Computed values

low-density a-InGaZnO4 model with ρ = 4.75 g·cm⁻³, In atom (with a share of the trapped electrons; neighbours O at 2.11 and 2.21 Å; nearest metal Zn at 2.66 Å; 2.28 Å from the defect) at an O vacancy holding one H (charge -1; as H on metal; the missing O was bonded to 2 In and 1 Zn; nearest metals Zn at 1.8 Å, In at 2.3 Å, In at 2.3 Å, Ga at 3.2 Å and Ga at 3.7 Å) by r²SCAN (remark: a learned potential made the glass; metals trap two of the electrons, and in HSE06 such forms are almost never as stable as charge +1) -> defect-induced increase in the s-electron population of the atom's sphere 0.30